First-principles data

rutile TiO2 codoped with 1 Y_Ti and 1 F_O per 8 f.u., lowest-energy arrangement identified, zero stress, space group Cm (No. 8), axes of the ideal rutile cell with a ≤ b by DFT-PBEsol (remark: not checked against measurements; undoped rutile TiO2 comes out much too soft; includes local shifts around the defects) -> site-averaged Ti polar displacement δ_a 0.057 Å, average polar displacement of Ti along b 0.057 Å, average polar shift of Ti in the c direction 0.004 Å, ionic dipole moment per unit volume from formal charges 14.6 μC/cm2